First-principles data

Formula & System & Method & Remark & Result \\
\hline
HNMe2 adsorbed on bare MgO(100) & coverage 0.71 per nm², intact & rev-vdW-DF2//r²SCAN+rVV10 & - & E$_{slab}$+ads − E$_{slab}$ − E$_{ads}$,free -0.72 eV \\
AlBr2I adsorbed on Al-terminated Al3Ti(110) & - & optB88-vdW//rev-vdW-DF2 & the same calculation in rev-vdW-DF2 missed its lab check & chemisorption or physisorption energy (negative if bound) -2.26 eV; energy of formation from Al(s), HBr(g), HI(g) and H$_{2}$(g) -5.41 eV \\
CH$_{2}$F$_{2}$ adsorption on Si(100)-2×1 with a single H on each atom of every dimer & coverage 0.85 per nm², intact & r²SCAN+rVV10 & not checked against measurements & E$_{slab}$+ads − E$_{slab}$ − E$_{ads}$,free -0.22 eV \\
(3-aminopropyl)triethoxysilane adsorbed on bare TiN(100) & coverage 0.56 per nm², intact & vdW-DF2 & the same calculation in r2SCAN+rVV10 missed its lab check & E$_{slab}$+ads − E$_{slab}$ − E$_{ads}$,free -1.80 eV \\
EtOH adsorbed on bare amorphous InGaZnO4 & coverage 0.86 per nm², intact & ωB97M-V//r²SCAN+rVV10 & not checked against measurements; one small patch, and a learned potential made the glass & E$_{slab}$+ads − E$_{slab}$ − E$_{ads}$,free -1.68 eV \\
O$_{2}$-adsorbed hydroxylated bixbyite In$_{2}$O$_{3}$ (111) surface, 3.4 bridging OH groups/nm² & coverage 0.56 per nm², intact & r²SCAN+rVV10 & not checked against measurements & E$_{slab}$+ads − E$_{slab}$ − E$_{ads}$,free -0.24 eV \\
CH$_{4}$/NiAl(110), clean surface & coverage 1.08 per nm², intact & rev-vdW-DF2 & the same calculation in r2SCAN+rVV10 missed its lab check & E$_{slab}$+ads − E$_{slab}$ − E$_{ads}$,free -0.11 eV \\
H$_{2}$O on Si-terminated tetragonal MoSi$_{2}$(112) with 14.5 preadsorbed O atoms per nm² & 1.24 nm² cell & RPBE//rev-vdW-DF2 & the same calculation in rev-vdW-DF2 missed its lab check on clean surfaces; the surface itself rearranges; the layer has a lower arrangement that the search missed; may include a further rebuilding of the surface & chemisorption or physisorption energy (negative if bound) -0.66 eV; E$_{ads}$ − E$_{ads}$(clean surface), positive if weaker -0.52 eV \\
I atom adsorbed on the Cu(111) surface & - & rev-vdW-DF2 & this method missed its lab check & chemisorption or physisorption energy (negative if bound) -2.85 eV; formation energy relative to HI(g) and H$_{2}$(g) -1.72 eV \\
hydroxylated α-Al$_{2}$O$_{3}$(0001) (15.3 bridging OH per nm²) with adsorbed CH$_{3}$I & coverage 0.73 per nm², intact & RPBE-D3//r²SCAN+rVV10 & not checked against measurements & E$_{slab}$+ads − E$_{slab}$ − E$_{ads}$,free -0.45 eV \\
(2,4-dimethylpentadienyl)(ethylcyclopentadienyl)ruthenium adsorbed on bare Mo(110) & coverage 0.89 per nm², intact & rev-vdW-DF2 & the same calculation in r2SCAN+rVV10 missed its lab check; partly dissociated, with a bond stretched by over 18% & E$_{slab}$+ads − E$_{slab}$ − E$_{ads}$,free -3.19 eV \\
BCl3 adsorbed on Ru(0001), with a quarter layer of O in hcp hollows (2×2) & coverage 0.99 per nm², intact & rev-vdW-DF2 & not checked against measurements; at best metastable, as a reacted form is lower in r2SCAN+rVV10 & E$_{slab}$+ads − E$_{slab}$ − E$_{ads}$,free -0.88 eV \\
(2,4-dimethylpentadienyl)(ethylcyclopentadienyl)ruthenium adsorbed on hydroxylated monoclinic ZrO2(-111), with 4.5 bridging OH per nm² & coverage 0.75 per nm², intact & ωB97M-V//r²SCAN+rVV10 & not checked against measurements & E$_{slab}$+ads − E$_{slab}$ − E$_{ads}$,free -1.13 eV \\
AlH2(hfac) adsorbed on Al-terminated θ-CuAl2(001) & hfac: hexafluoroacetylacetonate & RPBE//rev-vdW-DF2 & the same calculation in rev-vdW-DF2 missed its lab check & chemisorption or physisorption energy (negative if bound) -1.09 eV; formation energy with Al(s), H$_{2}$O(g), CH$_{4}$(g), HF(g) and H$_{2}$(g) as reference species 9.41 eV \\
SiMe4 adsorbed on bare Si0.5Ge0.5(100), with buckled dimers (p(2×2)) & coverage 0.82 per nm², intact & r²SCAN+rVV10 & this method missed its lab check; one random arrangement of the alloy & E$_{slab}$+ads − E$_{slab}$ − E$_{ads}$,free -0.48 eV \\
tBuOH adsorbed on α-cristobalite SiO2(101) with 4.9 single silanols per nm² & coverage 0.61 per nm², intact & ωB97M-V//r²SCAN+rVV10 & the same calculation in r2SCAN+rVV10 missed its lab check & E$_{slab}$+ads − E$_{slab}$ − E$_{ads}$,free -0.92 eV \\
PF$_{3}$(ads) on CoSi$_{2}$(111) with Si termination & - & RPBE//rev-vdW-DF2 & the same calculation in rev-vdW-DF2 missed its lab check & chemisorption or physisorption energy (negative if bound) -0.65 eV; ΔE$_{form}$ with HF, PH$_{3}$ and H$_{2}$ gases as the energy reference -1.66 eV \\
BH$_{3}$ on clean Co(0001) & coverage 1.19 per nm², intact & r²SCAN+rVV10 & this method missed its lab check; counts from the monomer, though the vapour can be largely dimers & E$_{slab}$+ads − E$_{slab}$ − E$_{ads}$,free -2.41 eV \\
HfCl$_{4}$ adsorbed on OH-terminated 4H-SiC(0001), with one OH on each top Si atom & coverage 1.02 per nm², intact & CCSD(T)-corrected RPA+rSE//r²SCAN+rVV10 & not checked against measurements; the cluster correction is less sure than usual; an idealized termination & E$_{slab}$+ads − E$_{slab}$ − E$_{ads}$,free -0.37 eV \\
acetylacetone (enol) adsorbed on fluorinated monoclinic HfO2(001), with 7.6 bridging F per nm² & coverage 0.95 per nm², intact & RPBE-D3//r²SCAN+rVV10 & not checked against measurements; one of several forms of this termination; the surface is metastable, as it has a lower form & E$_{slab}$+ads − E$_{slab}$ − E$_{ads}$,free -1.13 eV \\
Al(CH$_{3}$)$_{2}$Cl(ads) on Al$_{3}$Ta(110) with Al termination & - & optB88-vdW//rev-vdW-DF2 & the same calculation in rev-vdW-DF2 missed its lab check & chemisorption or physisorption energy (negative if bound) -1.48 eV; energy of formation from Al(s), CH$_{4}$(g), HCl(g) and H$_{2}$(g) -1.55 eV \\
atomic Cl adsorbed on fluorinated wurtzite ZnO(0001), with 5.6 bridging F per nm² & coverage 0.92 per nm² & r²SCAN+rVV10 & not checked against measurements; a self-trapped state could be lower; the gap nearly closes, so it's sensitive to the cell and method; the slab has an unscreened polarization field; a bond of the surface opens & E$_{slab}$+ads − E$_{slab}$ − E$_{ads}$,free -1.97 eV; adsorption energy relative to ½ Cl$_{2}$ -0.66 eV \\
CO adsorbed on bare rutile TiO2(110) & coverage 0.87 per nm², intact & r²SCAN+rVV10 in VASP & depends on the slab's thickness & E$_{slab}$+ads − E$_{slab}$ − E$_{ads}$,free -0.57 eV \\
MeSH adsorbed on diamond(100)-(2×1), with one H on each dimer atom & coverage 0.99 per nm², intact & RPBE-D3//r²SCAN+rVV10 & not checked against measurements & E$_{slab}$+ads − E$_{slab}$ − E$_{ads}$,free -0.26 eV \\